DFT results

PBEsol predicts that interstitial beryllium diffusion in CuAu-I ordered In0.5Ga0.5As (an ordered alloy, path: the lowest for long-range travel within one plane, charge +2) (remark: a rival form or path lies close; not checked against measurements) has a migration volume (positive if pressure raises the barrier) of -0.1 Å³, a slope of the migration barrier with tensile biaxial strain in the (001) plane of -1 meV/%, a slope of the migration barrier with tensile strain under uniaxial stress along [100] of the tetragonal cell (minimum over orientations) of -12 meV/% and a slope of the migration barrier with tensile strain under uniaxial stress along [100] of the tetragonal cell (maximum over orientations) of 11 meV/%.
HSE06 gives interstitial cobalt diffusion in ordered Hf0.5Zr0.5O2 [Pc] (an ordered alloy, path: the lowest for long-range travel along one line, charge +3) (remark: a change of spin could lower the barrier; a rival form or path lies close; not checked against measurements) a migration volume (positive if pressure raises the barrier) of 1.0 Å³.
PBEsol gives Pd migration by the vacancy mechanism in hcp Ru [P63/mmc] (path: the lowest for long-range travel, on Ru's site, paired with a vacancy of Ru) (remark: a rival form or path lies close; this method missed its lab check) a migration volume (positive if pressure raises the barrier) of 2.5 Å³, a slope of the migration barrier with tensile biaxial strain in the (001) plane of -85 meV/%, a slope of the migration barrier with tensile strain under uniaxial stress along [100] (minimum over orientations) of -58 meV/% and a slope of the migration barrier with tensile strain under uniaxial stress along [100] (maximum over orientations) of 22 meV/%.
r2SCAN predicts that Na migration by the interstitial mechanism in cubic Y2O3 [Ia-3] (path: the lowest for long-range travel, charge +1) (remark: a rival form or path lies close; not checked against measurements) has a migration volume (positive if pressure raises the barrier) of 3.7 Å³, a slope of the migration barrier with tensile biaxial strain in the (001) plane (minimum over orientations) of -50 meV/%, a slope of the migration barrier with tensile biaxial strain in the (001) plane (maximum over orientations) of -12 meV/%, a slope of the migration barrier with tensile strain under uniaxial stress along [110] (minimum over orientations) of -60 meV/% and a slope of the migration barrier with tensile strain under uniaxial stress along [110] (maximum over orientations) of 38 meV/%.
RPBE predicts that N migration by the interstitial mechanism in fcc Ir [Fm-3m] (path: the lowest for long-range travel) (remark: the same calculation in PBEsol missed its lab check) has a migration volume (positive if pressure raises the barrier) of 0.7 Å³, a slope of the migration barrier with tensile biaxial strain in the (111) plane (minimum over orientations) of -140 meV/%, a slope of the migration barrier with tensile biaxial strain in the (111) plane (maximum over orientations) of 20 meV/% and a slope of the migration barrier with tensile strain under uniaxial stress along [100] of -6 meV/%.
HSE06 gives interstitial germanium diffusion in bixbyite In2O3 [Ia-3] (path: the lowest for long-range travel, charge +2) (remark: a rival form or path lies close; not checked against measurements) a migration volume (positive if pressure raises the barrier) of 3.4 Å³, a slope of the migration barrier with tensile biaxial strain in the (001) plane (minimum over orientations) of -91 meV/%, a slope of the migration barrier with tensile biaxial strain in the (001) plane (maximum over orientations) of 43 meV/%, a slope of the migration barrier with tensile strain under uniaxial stress along [110] (minimum over orientations) of -100 meV/% and a slope of the migration barrier with tensile strain under uniaxial stress along [110] (maximum over orientations) of 56 meV/%.
r2SCAN predicts that interstitial gallium diffusion in 4H-SiC [P6_3mc] (path: the lowest for long-range travel within one plane, charge +1) (remark: a rival form or path lies close; not checked against measurements) has a migration volume (positive if pressure raises the barrier) of 2.1 Å³, a slope of the migration barrier with tensile biaxial strain in the (001) plane of -15 meV/%, a slope of the migration barrier with tensile strain under uniaxial stress along [100] (minimum over orientations) of -23 meV/% and a slope of the migration barrier with tensile strain under uniaxial stress along [100] (maximum over orientations) of 20 meV/%.
HSE06 predicts that interstitial germanium diffusion in zinc-blende GaAs (path: the lowest for long-range travel, charge +2) (remark: the same calculation in r2SCAN missed its lab check) has a migration volume (positive if pressure raises the barrier) of 9.1 Å³, a slope of the migration barrier with tensile biaxial strain in the (001) plane (minimum over orientations) of -53 meV/%, a slope of the migration barrier with tensile biaxial strain in the (001) plane (maximum over orientations) of -34 meV/%, a slope of the migration barrier with tensile strain under uniaxial stress along [110] (minimum over orientations) of -70 meV/% and a slope of the migration barrier with tensile strain under uniaxial stress along [110] (maximum over orientations) of 18 meV/%.
HSE06 gives interstitial indium diffusion in monoclinic HfO2 [P2_1/c] (path: the lowest for long-range travel within one plane, charge +1) (remark: a rival form or path lies close; not checked against measurements) a migration volume (positive if pressure raises the barrier) of 5.9 Å³, a slope of the migration barrier with tensile biaxial strain in the (001) plane of -132 meV/% and a slope of the migration barrier with tensile strain under uniaxial stress along [100] of -62 meV/%.
HSE06 gives interstitial palladium diffusion in low quartz (SiO2) (path: the lowest for long-range travel along one line, charge +1) (remark: a rival form or path lies close; not checked against measurements) a migration volume (positive if pressure raises the barrier) of 4.5 Å³.
HSE06 gives Au migration by the interstitial mechanism in zinc-blende SiGe [F-43m] (an ordered alloy, path: the lowest for long-range travel, charge +1) (remark: a rival form or path lies close; not checked against measurements) a migration volume (positive if pressure raises the barrier) of -3.0 Å³, a slope of the migration barrier with tensile biaxial strain in the (001) plane (minimum over orientations) of 21 meV/%, a slope of the migration barrier with tensile biaxial strain in the (001) plane (maximum over orientations) of 21 meV/%, a slope of the migration barrier with tensile strain under uniaxial stress along [110] (minimum over orientations) of 0 meV/% and a slope of the migration barrier with tensile strain under uniaxial stress along [110] (maximum over orientations) of 20 meV/%.
r2SCAN predicts that interstitial argon diffusion in hexagonal La2O3 [P-3m1] (path: the lowest for long-range travel within one plane, charge 0) (remark: a rival form or path lies close; not checked against measurements) has a migration volume (positive if pressure raises the barrier) of 25.5 Å³, a slope of the migration barrier with tensile biaxial strain in the (001) plane of 294 meV/%, a slope of the migration barrier with tensile strain under uniaxial stress along [100] (minimum over orientations) of -10 meV/% and a slope of the migration barrier with tensile strain under uniaxial stress along [100] (maximum over orientations) of 156 meV/%.